Task: estimate the optB88-vdW result for a Cl dopant on a Se site (Cl_Se) (next to 1 Mo and 2 Ta) in a sheet of TaMoSe4 (1-in-24 replacement) (remark: doubtful: it includes the strain energy of another functional's geometry).
Answer: substitution energy E_sub -1.19 eV

Task: estimate the r2SCAN result for Cu substituting for Ru (next to 6 Pt and 6 Ru) in Ru2Pt (space group R32) (1 in 16).
Answer: substitution energy E_sub 0.38 eV

Q: What does PBEsol give for CaY2Se4 (space group P2/m)?
A: The mean interatomic distance between selenium and its 4 nearest neighbouring atoms is 2.861 Å.

Q: What does PBE+D3(BJ) give for the (11-20) surface of ZnSiCS (space group R3m) (9.9 Å film)?
A: The E_vac − E_VBM is 4.88 eV.

Q: What does r2SCAN give for the In2AlAs3 (100) surface (space group I-4m2) (slab thickness = 8.4 Å)?
A: The electron affinity χ is 3.88 eV.

Task: estimate the r2SCAN result for a 2D form of Al2SeS (space group P-3m1) (3 ML).
Answer: E_vac − E_VBM 5.92 eV

Q: What does WC give for the (110) surface of Fe2PtNi (space group Pmmm) (8.5 Å film)?
A: The workfunction is 5.01 eV.

Q: What does PBEsol give for Hf3Zr2TiN6 (space group P2/m)?
A: The DOS within ~0.4 eV of EF is 0.330 states/eV per atom and the formation energy referenced to the P2/m phases of HfTiN2 and HfZrN2 is 15.85 meV per atom.